We ran sX-LDA on Ba4RhAsBrCl (space group P2/m, #10) (remark: doubtful: it includes the strain energy of another functional's geometry) and found that its E_mix (ref. Ba4RhAsBr2 and Ba4RhAsCl2, both P2/m) is -2.586 meV per atom.